Computed values

Within DFT (PBEsol), an isolated sheet of MoReS4 is found to have a lattice parameter a of 3.086 Å, a length of lattice vector b of 5.461 Å and a thickness d from the bottommost to the topmost atom of 3.293 Å.
CoIrNi2Si8 in R-3m was studied in MACE-MPA-0 (machine-learned potential), where its cell volume per atom equals 13.8 Å3/atom.
Within DFT (PBE), a sheet of SnGeS2Te2 is found to have a mean NN distance of 2.622 Å, a thickness d from the bottommost to the topmost atom of 3.843 Å, a lattice parameter a of 3.679 Å, a length of lattice vector b of 13.36 Å and a Te–neighbour distance averaged over the 3 closest atoms of 2.879 Å.
ordered Si0.5Ge0.375Sn0.125 in P3m1, trigonal was studied in DFT (PBEsol), where its average DOS within approximately ±0.4 eV of the Fermi level equals 0.084 states/eV per atom.
The (001) facet of TiAl2 in Cmcm, orthorhombic (5.6 Å thick film) was studied in DFT (r2SCAN), where its average DOS within approximately ±0.2 eV of the Fermi level equals 0.573 states/eV per atom.
CsRbGeF6 in F-43m, cubic was studied in SevenNet-l3i5 (machine-learned potential), where its heat of formation equals -2.80 eV per atom.
PtNiGeSi in P21 was studied in DFT (PBE), where its heat of formation equals -0.31 eV per atom.
Within DFT (PBE), Ge substituting for Al (site 3 of 4) in Al4P3As in R3m (1 in 16) is found to have a lattice parameter a of 3.939 Å, a c of 38.48 Å, a mean distance between the dopant and its 4 nearest neighbours of 2.438 Å and an atomic volume change ΔΩ/Ω_0 of 0.193 %.
In substituting for Sn (site 2 of 2) in Sn2SiGe3 in P3m1 (5.56% In) was studied in DFT (PBEsol), where its average DOS within approximately ±0.4 eV of the Fermi level equals 0.111 states/eV per atom.
Sc_Hf in hexagonal Laves phase HfAl2 (sublattice concentration 1/12) was studied in SevenNet-0 (machine-learned potential), where its ΔE_sub equals -0.15 eV.
Within DFT (PBE), a thin (110)-oriented layer of FeCo (with a thickness of about 8 Å) is found to have an E_vac − E_F of 4.88 eV.
The (100) facet of Zn3STe2 in I-4m2, tetragonal (4.2 Å thick film) was studied in hybrid DFT (HSE06), where its ionization energy equals 5.78 eV.
Within DFT (PBEsol), Si substituting for Ga (site 3 of 4) in Ga6As5Sb in R3 (1 in 12) is found to have a lattice parameter a of 7.025 Å, a c of 19.90 Å, a mean distance between the dopant and its 4 nearest neighbours of 2.433 Å and an atomic volume change ΔΩ/Ω_0 of 0.078 %.
Ge2Sn in P3m1 was studied in DFT (PBE), where its lattice parameter a equals 4.291 Å and its c equals 10.51 Å.
Sn2SiGeO8 in Immm, orthorhombic was studied in rigid-ion Morse (force field), where its cell volume per atom equals 10.4 Å3/atom.
The (100) facet of famatinite-type Cu3SbSe4 (8.4 Å thick film) was studied in DFT (PBEsol), where its E_vac − E_F equals 4.96 eV.
Within DFT (PBEsol), a neutral Cd-on-Ag antisite in AgCd in Pm-3m (32-atom cell) is found to have an average DOS within approximately ±0.4 eV of the Fermi level of 0.249 states/eV per atom.
Within DFT (PBE), F_i^0 in ordered Mg0.25Zn0.75O in Pm-3m, cubic (32-site supercell) is found to have a displacement d_max of the most displaced host atom of 1.820 Å.
The (11-20) facet of Sc2V in P-6m2, hexagonal (7.0 Å thick film) was studied in DFT (PBEsol), where its E_surf equals 1.62 J m-2.
Within DFT (PBE), Ge2SnSiO8 in P-1, triclinic is found to have a cell volume per atom of 10.0 Å3/atom.
Within DFT (r2SCAN), a neutral O interstitial in Re7B3 in P63mc (40-atom cell) is found to have a displacement d_max of the most displaced host atom of 0.315 Å.
Within DFT (PBE), a thin (11-20)-oriented layer of CrNiTe2 (thickness of about 8 Å, with substitution of the outermost Te by S) (remark: doubtful) is found to have an average DOS within approximately ±0.2 eV of the Fermi level of 0.678 states/eV per atom, a DOS spin polarization near E_F of 62.18 % and a largest local spin magnetic moment μ_spin of 3.241 Bohr magnetons.
Within PET-OMAD-S (machine-learned potential), Ga_Sn in ordered Sn0.25Si0.75 in P2_1/m, monoclinic (sublattice concentration 1/8) is found to have a ΔE_sub of -0.54 eV.
Measurements on the (110) surface of GaSb (F-43m) find an electron affinity of 4.06 eV (single crystal, (110) face, photoelectric threshold minus gap). Within DFT (PBEsol), the (110) facet of GaSb (gallium antimonide) (17.3 Å thick film) is found to have an electron affinity of 4.09 eV.